First-principles data

- titanium nitride (P-6m2, #187): DFT-PBEsol density of states within about 0.2 eV of the Fermi level 0.684 states/eV per atom, mean Fermi velocity 2.751 10⁵ m/s, spin polarisation near the Fermi level 27.92 %, largest spin moment on one atom 0.342 μB
- TaIrCoNi (I-4m2), on the lattice of TaIrPtNi: DFT-PBEsol density of states within about 0.2 eV of the Fermi level 1.200 states/eV per atom, mean Fermi velocity 2.516 10⁵ m/s, spin polarisation near the Fermi level -47.50 %, largest spin moment on one atom 0.849 μB